Calculated properties

[TASK] delafossite CuScO₂ (space group R-3m, rhombohedral): strong optical absorption onset E_onset at 10 μm⁻¹ = 3.208 eV, power reflection coefficient at 589 nm = 15.71 %, n at 589 nm = 2.313, extinction coefficient at 589 nm = 0.000, n at 193 nm = 1.979, extinction coefficient at 193 nm = 0.257
[r2SCAN meta-GGA] Cs₆TeSe₅ (space group P31m, trigonal): strong optical absorption onset E_onset at 10 μm⁻¹ = 3.608 eV, power reflection coefficient at 589 nm = 11.91 %, n at 589 nm = 2.054, extinction coefficient at 589 nm = 0.021, n at 193 nm = 1.377, extinction coefficient at 193 nm = 0.841
[r2SCAN meta-GGA] CuBSeS (space group P-4, tetragonal), 2/2 superlattice: strong optical absorption onset E_onset at 10 μm⁻¹ = 2.961 eV, power reflection coefficient at 589 nm = 27.72 %, n at 589 nm = 3.224, extinction coefficient at 589 nm = 0.001, n at 193 nm = 2.781, extinction coefficient at 193 nm = 1.442
[rev-vdW-DF2] BaSrCd₂Bi₂H₂ (space group P4mm, tetragonal), 1/1 superlattice: strong optical absorption onset E_onset at 10 μm⁻¹ = 1.458 eV, power reflection coefficient at 589 nm = 50.47 %, n at 589 nm = 4.882, n at 193 nm = 0.795, extinction coefficient at 193 nm = 1.667
[HSE06 hybrid DFT] Ge₄SeSTe₂ (space group Pm, monoclinic), 1/1 superlattice: strong optical absorption onset E_onset at 10 μm⁻¹ = 1.176 eV, power reflection coefficient at 589 nm = 42.40 %, n at 589 nm = 4.355, extinction coefficient at 589 nm = 1.253, n at 193 nm = 1.104, extinction coefficient at 193 nm = 2.440
[evGW@r2SCAN] SnGeSe₄ (space group I-4, tetragonal), 1/1 superlattice: strong optical absorption onset E_onset at 10 μm⁻¹ = 3.332 eV, power reflection coefficient at 589 nm = 20.46 %, n at 589 nm = 2.652, extinction coefficient at 589 nm = 0.000, n at 193 nm = 2.325, extinction coefficient at 193 nm = 1.962
[r2SCAN meta-GGA] ScGaInAlN₄ (space group Pm, monoclinic), 1/1 superlattice (remark: doubtful: the cells may differ in a second way, such as a distortion that only some of them made, so their differences needn't come from the stated change): strong optical absorption onset E_onset at 10 μm⁻¹ = 3.690 eV
[SOGGA] CsLaCdS3 (space group Cmcm): strong optical absorption onset E_onset at 10 μm⁻¹ = 3.228 eV, power reflection coefficient at 589 nm = 19.48 %, n at 589 nm = 2.580, extinction coefficient at 589 nm = 0.000, n at 193 nm = 2.107, extinction coefficient at 193 nm = 1.667
[MGGAC] ZrSnSi₂O₈ (space group I-4, tetragonal), 1/1 superlattice: strong optical absorption onset E_onset at 10 μm⁻¹ = 4.883 eV, power reflection coefficient at 589 nm = 10.69 %, n at 589 nm = 1.971, extinction coefficient at 589 nm = 0.000, n at 193 nm = 2.227, extinction coefficient at 193 nm = 0.295
[DFT-LDA] antifluorite Mg₂C: strong optical absorption onset E_onset at 10 μm⁻¹ = 2.396 eV, power reflection coefficient at 589 nm = 31.13 %, n at 589 nm = 3.516, extinction coefficient at 589 nm = 0.164, n at 193 nm = 2.358, extinction coefficient at 193 nm = 2.426
[DFT (PBEsol)] YSeS (space group Pmmn, orthorhombic), 2/2 superlattice: strong optical absorption onset E_onset at 10 μm⁻¹ = 2.510 eV, power reflection coefficient at 589 nm = 29.01 %, n at 589 nm = 3.291, extinction coefficient at 589 nm = 0.364, n at 193 nm = 1.967, extinction coefficient at 193 nm = 2.125
[WC] rhombohedral KNbO3 (space group R3m): strong optical absorption onset E_onset at 10 μm⁻¹ = 3.411 eV, power reflection coefficient at 589 nm = 17.40 %, n at 589 nm = 2.431, extinction coefficient at 589 nm = 0.000, n at 193 nm = 1.204, extinction coefficient at 193 nm = 0.398; vs measured: KNbO3 (Amm2): refractive index = 2.2 (single crystal, at 633 nm)
[M11-L] Cd2C3 (space group C2/m): strong optical absorption onset E_onset at 10 μm⁻¹ = 2.639 eV, power reflection coefficient at 589 nm = 24.07 %, n at 589 nm = 2.918, extinction coefficient at 589 nm = 0.144, n at 193 nm = 1.893, extinction coefficient at 193 nm = 1.164
[revPBE0] AgCuCdSnS₄ (space group I-4, tetragonal): strong optical absorption onset E_onset at 10 μm⁻¹ = 2.445 eV, power reflection coefficient at 589 nm = 22.43 %, n at 589 nm = 2.767, extinction coefficient at 589 nm = 0.280, n at 193 nm = 2.555, extinction coefficient at 193 nm = 1.240
[DD-RSH-CAM] K₂ScInO₄ (space group P-3m1, trigonal), 1/1 superlattice: strong optical absorption onset E_onset at 10 μm⁻¹ = 6.363 eV, power reflection coefficient at 589 nm = 7.978 %, n at 589 nm = 1.787, extinction coefficient at 589 nm = 0.000, n at 193 nm = 2.206, extinction coefficient at 193 nm = 0.184
[HSE06 hybrid DFT] HfTiGe₂O₈ (space group I-4, tetragonal), 1/1 superlattice: strong optical absorption onset E_onset at 10 μm⁻¹ = 4.399 eV, power reflection coefficient at 589 nm = 13.68 %, n at 589 nm = 2.174, extinction coefficient at 589 nm = 0.000, n at 193 nm = 2.589, extinction coefficient at 193 nm = 0.822
[TASK] Rb2CuAuC4 (space group P4/mmm), 1 + 1 superlattice: strong optical absorption onset E_onset at 10 μm⁻¹ = 2.898 eV, power reflection coefficient at 589 nm = 11.71 %, n at 589 nm = 2.040, extinction coefficient at 589 nm = 0.000, n at 193 nm = 1.323, extinction coefficient at 193 nm = 0.438
[r2SCAN meta-GGA] Cu₂AlGaS₄ (space group P222₁, orthorhombic), 2/2 superlattice: strong optical absorption onset E_onset at 10 μm⁻¹ = 2.609 eV, power reflection coefficient at 589 nm = 23.45 %, n at 589 nm = 2.873, extinction coefficient at 589 nm = 0.112, n at 193 nm = 2.563, extinction coefficient at 193 nm = 1.549
[DD-r2SCANH] LaYZn₂As₂O₂ (space group P4mm, tetragonal), 1/1 superlattice: strong optical absorption onset E_onset at 10 μm⁻¹ = 3.115 eV, power reflection coefficient at 589 nm = 27.86 %, n at 589 nm = 3.235, extinction coefficient at 589 nm = 0.036, n at 193 nm = 1.392, extinction coefficient at 193 nm = 2.105
[HSE06 hybrid DFT] In2SeS (space group Pmn21), 2 + 2 superlattice: strong optical absorption onset E_onset at 10 μm⁻¹ = 2.469 eV, power reflection coefficient at 589 nm = 30.45 %, n at 589 nm = 3.461, extinction coefficient at 589 nm = 0.062, n at 193 nm = 1.699, extinction coefficient at 193 nm = 2.025
[TASK] Sr₂H₂O₂ClBr (space group P3m1, trigonal): strong optical absorption onset E_onset at 10 μm⁻¹ = 8.270 eV, power reflection coefficient at 589 nm = 5.084 %, n at 589 nm = 1.582, extinction coefficient at 589 nm = 0.000, n at 193 nm = 1.757, extinction coefficient at 193 nm = 0.000
[DFT (PBEsol)] post-perovskite MgGeO₃ (space group Cmcm, orthorhombic): strong optical absorption onset E_onset at 10 μm⁻¹ = 4.423 eV, power reflection coefficient at 589 nm = 12.24 %, n at 589 nm = 2.076, extinction coefficient at 589 nm = 0.000, n at 193 nm = 2.350, extinction coefficient at 193 nm = 0.365; vs measured: MgGeO3 (phase not stated): refractive index = 1.759 (at 589 nm, greatest principal value)
[rev-vdW-DF2] HfZrSSe₃ (space group Pm, monoclinic): strong optical absorption onset E_onset at 10 μm⁻¹ = 1.371 eV, power reflection coefficient at 589 nm = 53.05 %, n at 589 nm = 3.253, extinction coefficient at 589 nm = 3.102, n at 193 nm = 1.760, extinction coefficient at 193 nm = 1.867
[DFT (PBEsol)] ScAlN2 (space group Pmc21): strong optical absorption onset E_onset at 10 μm⁻¹ = 3.127 eV, power reflection coefficient at 589 nm = 21.87 %, n at 589 nm = 2.757, extinction coefficient at 589 nm = 0.001, n at 193 nm = 2.359, extinction coefficient at 193 nm = 1.687